First-principles data

With r²SCAN ΔSCF on HSE06 geometries, we obtain for a Si atom (bonded to 1 H at 1.60 Å, 1 O at 1.61 Å and 2 Si at 2.29 to 2.33 Å; bonded to the added H; 1.2 Å into the Si from the interface) at interstitial H (charge +1; 1.7 Å into the Si from the interface) in a stack of SiO₂/Si(110) interface (remark: atoms' shifts narrowly missed their lab check; one small model of the interface; a final state kept from drawing electrons into an empty level; the frozen core made Si's shifts 12% too large in test molecules) a XPS binding-energy shift of Si 2p from the same atom's defect-free value of 1.33 eV.
Calculations on S_N–Hᵢ in cubic boron nitride (charge +1, spin 1/2, about Cs symmetry, nucleus: B with 1 H at 1.34 Å, 2 N at 1.46 Å and 1 S at 1.72 Å, with the most spin) with PBEsol on HSE06 geometries (remark: this charge is never the stable one) yield an isotropic hyperfine parameter a for ¹¹B of 27.9 MHz, an A_dip(¹¹B) (A∥ = A_iso + 2A_dip) of 39.5 MHz, a C_Q(¹¹B) of 0.94 MHz and a spin density integrated over the atom's Voronoi cell of 0.348 electrons.